Pb2ZrTiO6 [P4mm]
functional: r2SCAN0
theoretical energy band gap: 4.77 eV

Zn₄MgS₄Se [R3m], +1.5% biaxial strain in the (10-10) plane, other dimensions held
functional: GGA-PBEsol
theoretical energy band gap: 1.43 eV

Zr₃Si₃N₈ [R3]
functional: GGA-PBE
crystallographic density Dx: 4.634 g/cm³
average nearest-neighbor distance: 1.814 Å
lattice parameter a: 9.299 Å
lattice parameter c: 6.747 Å
mean bond length between the Zr site and its 4 nearest neighbours: 2.109 Å

AlScLa₂O₆ [P4/mmm], at 7.5 GPa
functional: r²SCAN
remark: doubtful: two programs disagree under PBEsol
lowest ω_opt(Γ) (< 0 if imaginary): -98.85 cm⁻¹